Computed values

Task: estimate the hybrid DFT (HSE06) result for SrYCuSTe2 (Cmcm).
Answer: median photon energy hν for optical transitions 5.181 eV

Task: estimate the DFT (PBEsol) result for the (001) surface of Ca4Mg (P-421c) (7.7 Å film).
Answer: density of states within about 0.2 eV of the Fermi energy 1.242 states/eV per atom

Task: estimate the r2SCAN+SOC result for a Hf substitutional on Zr (site 1 of 2) in ordered Zr0.75Ti0.25N (I4/mmm) (Hf doping level: 8.33%).
Answer: density of states within about 0.4 eV of the Fermi energy 0.390 states/eV per atom

Task: estimate the DFT (r2SCAN) result for ScTiP (100) (P4/nmm) (13.0 Å thick).
Answer: mean NN distance 2.626 Å, height difference between the highest and lowest nuclei in the film 11.39 Å and smallest interatomic separation 2.557 Å

Q: What does rev-vdW-DF2 give for TaMo3Se8 (P-6m2)?
A: The density of states within about 0.4 eV of the Fermi energy is 0.223 states/eV per atom.

Task: estimate the r2SCAN+rVV10 result for Mo substituting for Te in InSiTe3 (P-31m) (1 in 18).
Answer: substitution energy 3.49 eV

Task: estimate the TM result for a neutral vacant La site in LaZrTaN3 (P21/m) (24-atom supercell, referenced to the pure elements) (remark: doubtful: it includes the strain energy of another functional's geometry).
Answer: E_f 4.31 eV

Q: What does HISS give for SnZnO2 (001) (P-1) (13.3 Å thick)?
A: The VBM depth below vacuum is 6.02 eV.

Q: What does PET-OMat-S (machine-learned potential) give for a Si substitutional on Al (site 1 of 2) in InAl2BP4 (R3m) (site fraction 1/8)?
A: The substitution energy is 1.03 eV.

Q: What does HISS give for a Ta substitutional on Ti (12-fold site) in Ti6Ga2C (P4/mmm) (site fraction 1/24)?
A: The density of states within about 0.4 eV of the Fermi energy is 0.604 states/eV per atom.

Q: What does DFT (r2SCAN) give for a Se substitutional on Cl in dicesium hexachloroplutonate (Cs2PuCl6) (P-3m1) (site fraction 1/18) (remark: doubtful: the cell isn't fully relaxed)?
A: The total spin magnetic moment of the cell is 11 μ_B and the highest spin magnetic moment among all atomic sites is 4.171 μ_B.

Q: What does optB88-vdW give for an In substitutional on Hg (next to 4 Se) in ordered Cd0.2Hg0.8S0.2Se0.8 (F222) (site fraction 1/12)?
A: The theoretical E_LUMO − E_HOMO is 0.000 eV.